| compound | case | method | remark | atomic s spin population ρs in the PAW sphere [electrons] | atomic p spin population (PAW sphere) [electrons] | nd↑ − nd↓ in the atom's PAW sphere [electrons] |
|---|---|---|---|---|---|---|
| underdense amorphous InGaZnO4 of density 5.24 g/cm³ | In atom (neighbours O at 2.07, 2.08, 2.09, 2.24 and 2.25 Å; nearest metal Zn at 3.13 Å; 4.28 Å from the defect) at an O vacancy holding one H (charge 0; as H on metal; the missing O was bonded to 2 In and 2 Zn; nearest metals In at 2.0 Å, Zn at 2.2 Å, Zn at 2.2 Å, In at 2.2 Å and Ga at 2.7 Å) | r2SCAN meta-GGA | a learned potential made the glass; it may ionize in a larger cell; this form is never the stable one in HSE06 | 0.006 | 0.004 | 0.001 |